Compound; Space group; System; Method; Remark; Theoretical energy gap [eV]
MnCoSn; Cmcm; -; r2SCAN meta-GGA; -; 0.00
Cu1 Ga1 O6 Si2; R3; -; HSE06 hybrid DFT; -; 2.40
As1 Ba4 S3; Pm-3m; +3.6% biaxial strain in the (111) plane; vdW-DF-cx; -; 0.00
C4H7N3Se2; P21/c; -; DD-RSH-CAM; doubtful: the cells may differ in a second way, such as a distortion that only some of them made, so their differences needn't come from the stated change; 3.04